DFT results

| compound | system | theory | remark | I<sub>IR</sub> per cell (E ⊥ surface) [km/mol] |
|---|---|---|---|---|
| OH-terminated α-cristobalite SiO<sub>2</sub>(101) with 4.9 single Si-OH groups per nm² | band of the umbrella of CH3 bonded to N (4 modes per cell) at the reacting site after the step Hf-O-H* + SiH(NMe2)3 → Hf-O-SiH(NMe2)2* + HNMe2 (earlier: HfCl4 binds at O-H and loses Cl as HCl, then H2O replaces the grafted group's Cl with OH, releasing HCl (three times)), 1.6 nm² supercell | DFT-PBEsol | not checked against measurements; the product may have lower forms | 3.8 |